h-BN, pair made of a C-on-N substitution and a C-on-B substitution, at the measured lattice, charge +1, spin 1/2, about C2v symmetry, nucleus: B with 2 N at 1.43 Å and 1 C at 1.54 Å, 1.54 Å from the atom with the most spin, mean of 2 alike by PBEsol on HSE06 geometries → isotropic ¹¹B hyperfine coupling a -12.4 MHz, axial ¹¹B hyperfine coupling b (A∥ = a + 2b) 0.99 MHz, quadrupole coupling eQVzz/h of ¹¹B 3.73 MHz, net spin on the atom (in its Voronoi cell) 0.011 electrons
zincblende GaAs [F-43m], pair made of a B-on-Ga substitution and an As-on-Ga antisite defect, charge +1, spin 1/2, about Cs symmetry, nucleus: B with 4 As at 2.13 to 2.16 Å, part of the defect, 2.13 Å from the atom with the most spin by PBEsol on HSE06 geometries → isotropic ¹¹B hyperfine coupling a 6.32 MHz, axial ¹¹B hyperfine coupling b (A∥ = a + 2b) 1.21 MHz, quadrupole coupling eQVzz/h of ¹¹B -0.12 MHz, net spin on the atom (in its Voronoi cell) 0.024 electrons